When K$_{2}$PtC$_{6}$Sb$_{2}$ (P$\bar{3}$m1) is calculated with r2SCAN, the formation energy is -0.25 eV/atom.
We ran HSE06+D3 on ordered ZrSe$_{1.5}$S$_{0.5}$ (Pm) and found that its formation energy is -1.59 eV/atom.